First-principles data

MACE-MPA-0 (machine-learned potential) gives Cs₂CdTiO₄ (I4̄) an elastic tensor component C44 of 0.99 GPa, a Poisson's ratio (Hill) of 0.432, an aggregate compressional wave velocity VP of 3.044 km s⁻¹, a S-wave velocity of the polycrystalline material of 1.056 km s⁻¹ and a θD from elastic constants of 128.8 K. r2SCAN+rVV10 predicts that Mg2AgAlTe4 (I-42m) has a computed band-gap energy of 2.30 eV. DFT-HSE06 gives CsAcSe2 (P63/mmc) (on the lattice of CsAcTe2) a computed smallest direct gap of 3.032 eV, a Hill-averaged shear modulus GH of 9.01 GPa, an E_Hill of 21.54 GPa, an elastic tensor component C11 of 36.52 GPa, an elastic tensor component C12 of 6.70 GPa and an elastic tensor component C13 of -0.30 GPa. DFT-HSE06 predicts that LaRhH₆ (R3̄m) has an elastic tensor component C13 of 36.85 GPa, an elastic tensor component C33 of 110.5 GPa, an elastic tensor component C44 of 40.76 GPa, a Poisson's ratio (Hill) of 0.227, an aggregate compressional wave velocity VP of 4.850 km s⁻¹ and a S-wave velocity of the polycrystalline material of 2.882 km s⁻¹. mBEEF predicts that WMo₆ (C2/m) has a DOS within ~0.2 eV of EF of 0.599 states/eV per atom. DFT-PBEsol gives W₃MoO₁₂ (I4mm) (-1.2% [100] uniaxial strain) an average volume per atom of 13.8 Å³/atom. DFT-r2SCAN gives Y5ScRh3Pd3 (Imm2) a DOS within ~0.4 eV of EF of 0.518 states/eV per atom. MS-B86bl gives beta-USi2 (P6/mmm) (+3% biaxial strain in the (10-10) plane) a DOS within ~0.2 eV of EF of 1.615 states/eV per atom, a mean Fermi velocity ⟨vF⟩ of 1.843 10⁵ m/s, an electron spin polarization in an energy window around EF of 49.45 %, a highest spin moment of any atom of 1.673 Bohr magnetons, a strain energy of 15.11 meV atom⁻¹ and an average in-plane normal stress (+ tensile, − compressive) of 4.652 GPa. PET-OMat-S+D3(BJ) (machine-learned potential) gives rhombohedral Lu₆MoO₁₂ (R3̄) an average volume per atom of 12.6 Å³/atom. DFT (LDA) predicts that Ag₄InGaAl₂S₈ (Amm2) has a computed smallest direct gap of 0.735 eV. PET-OMat-S (machine-learned potential) gives RuCu₃Ni₅ (I4̄m2) (remark: without LO-TO splitting) a highest-frequency Γ mode without LO–TO splitting of 289 cm⁻¹. DFT-r2SCAN gives Hf₃ZrC₂S₂ (P6̄m2) (P6̄m2-ordered, unlike-pair fraction 20%) a formation energy from the elements of -1.56 eV atom⁻¹. PET-MAD-S 1.6 (machine-learned potential) gives PbTaNbV₂O₁₁ (R3m) an average volume per atom of 15.3 Å³/atom. DFT (LDA) gives CaTaO₂ (C2/m) a DOS within ~0.2 eV of EF of 0.264 states/eV per atom and a mean Fermi velocity ⟨vF⟩ of 6.264 10⁵ m/s. DFT-HSE06 predicts that Sn₃Si₂GeN₈ (Cm) (at 10 gigapascals) has a computed smallest direct gap of 2.698 eV and a directionally averaged hole effective mass (harmonic mean) of 0.685 m_e. BEEF-vdW predicts that Hf₂CoSi₂ (C2/m) (remark: doubtful: it includes the strain energy of another functional's geometry) has a formation energy from the elements of -0.83 eV atom⁻¹.